Simulation summary

At the detailed balance with unit sticking on RPBE//rev-vdW-DF2 level, BH$_{2}$Cl on Ru(0001) (remark: the same calculation in rev-vdW-DF2 missed its lab check on binding energies) shows a log10 of the rate constant for desorption in s⁻¹ at 200 °C of -1.6, a log10 of the rate constant for desorption in s⁻¹ at 300 °C of 1.7 and a log10 of the rate constant for desorption in s⁻¹ at 400 °C of 4.0.